DFT results

DFT-r2SCAN predicts that Hf8Co4Sn3Sb [Cm] has a density of states within about 0.4 eV of the Fermi energy of 0.668 states/eV per atom and a ΔE_mix vs. P21/m Hf2CoSn and P21/m Hf2CoSb of 0.576 meV per atom.